Q: What does SOGGA11 give for Ni5Al3 in Cmmm?
A: The electronic DOS in a window of about ±0.4 eV centered on the Fermi energy is 0.472 states/eV per atom.

Task: estimate the rVV10 result for Sr_Ta (site 1 of 2) in TaSe3 (tantalum triselenide) in P2_1/m (substitution level 1/12).
Answer: electronic DOS in a window of about ±0.4 eV centered on the Fermi energy 0.220 states/eV per atom

Q: What does DFT-PBEsol give for Lu2Au2In in P4/mbm?
A: The electronic DOS in a window of about ±0.4 eV centered on the Fermi energy is 0.520 states/eV per atom.

Task: estimate the DFT-r2SCAN result for Ga_Co (site 2 of 2) in Ru7Co3 in P-6m2 (16.7% Ga substitution).
Answer: electronic DOS in a window of about ±0.4 eV centered on the Fermi energy 0.888 states/eV per atom, degree of spin polarisation around E_F -8.76 %, net spin magnetisation per cell 7.91 Bohr magnetons and maximum spin magnetic moment on a single atom 1.786 Bohr magnetons

Q: What does DFT-r2SCAN give for SrYAu2Al2 in Pmn2_1?
A: The electronic DOS in a window of about ±0.4 eV centered on the Fermi energy is 0.520 states/eV per atom and the ΔE_mix vs. Pnma SrAuAl and Pnma YAuAl is 39.99 meV/atom.

Task: estimate the r2SCAN+rVV10 result for Co5NiAgCu in P2.
Answer: electronic DOS in a window of about ±0.4 eV centered on the Fermi energy 0.834 states/eV per atom, degree of spin polarisation around E_F -68.19 % and maximum spin magnetic moment on a single atom 2.073 Bohr magnetons

Q: What does HSE12s give for Al_Ga (site 3 of 3) in Sr2Ga3 in C2/c (substitution level 1/18)?
A: The electronic DOS in a window of about ±0.4 eV centered on the Fermi energy is 0.489 states/eV per atom.

Q: What does DFT-PBEsol give for Zn_Ni in Y2CoNiO6 in R-3 (substitution level 1/4)?
A: The electronic DOS in a window of about ±0.4 eV centered on the Fermi energy is 0.498 states/eV per atom, the degree of spin polarisation around E_F is -28.81 %, the net spin magnetisation per cell is 5.909 Bohr magnetons and the maximum spin magnetic moment on a single atom is 0.720 Bohr magnetons.

Task: estimate the MS0 result for neutral V_Ru (site 3 of 3) in Ru5CoAl6 in P4/mmm (24 atoms per supercell).
Answer: electronic DOS in a window of about ±0.4 eV centered on the Fermi energy 0.623 states/eV per atom

Q: What does mBEEF give for BaIrIn4 in Pmma?
A: The electronic DOS in a window of about ±0.4 eV centered on the Fermi energy is 0.360 states/eV per atom.

Q: What does HSE06+D3(BJ) give for neutral V_Bi (6-fold site) in ikunolite (Bi4S3) (28 atoms per supercell)?
A: The electronic DOS in a window of about ±0.4 eV centered on the Fermi energy is 0.224 states/eV per atom.

Task: estimate the DFT-HSE06 result for Y4RuIr in C2/c.
Answer: electronic DOS in a window of about ±0.4 eV centered on the Fermi energy 0.624 states/eV per atom